Formula & Space group & System & Method & Result \\
\hline
HfTa2N2 & R-3m & - & r2SCAN meta-GGA & bulk modulus B$_{0}$ 287 GPa \\
Sr$_{2}$CoNCl$_{2}$ & Immm, No. 71 & - & r2SCAN+rVV10 & theoretical density 4.34 g/cm^3; cohesive energy per atom 4.42 eV per atom \\
Ba3Fe2O7 & P21/m & - & r2SCAN+U & theoretical density 6.02 g/cm^3; E$_{compound}$ − E$_{competing}$ phases 23 meV/atom \\
Pd2PtS6 & P21/c & - & r2SCAN+rVV10 & theoretical density 5.75 g/cm^3; E$_{compound}$ − E$_{competing}$ phases 24 meV/atom; cohesive energy per atom 4.07 eV per atom \\
Ac$_{2}$MgSb$_{4}$ & Pccm, No. 49 & - & r2SCAN+rVV10 & theoretical density 7.01 g/cm^3; E$_{compound}$ − E$_{competing}$ phases 27 meV/atom; cohesive energy per atom 3.90 eV per atom; DOS(E$_{F}$) 0.31 per eV per atom \\
Co4NaSe4 & Cmmm & double counting: fixed, kelvin: 600 & PBEsol+DMFT at 600 K with a fixed double counting, paramagnetic & band gap of the paramagnetic state from DMFT 0.0 eV; DMFT mass renormalization 2.3; γ per formula unit (DMFT) 87.4 mJ/(mol K²); largest PM-state long-lived site magnetic moment along one axis calculated with DMFT 1.0 μB; largest single-axis instantaneous local moment from dynamical mean-field theory 1.74 μB \\
Tl$_{2}$PbTe$_{2}$ & R$\bar{3}$m, No. 166 & - & r2SCAN+rVV10 & bulk modulus B$_{0}$ 27 GPa \\
GdBi$_{2}$ & C2/m, No. 12 & - & r2SCAN meta-GGA & calculated band-gap energy 0.00 eV \\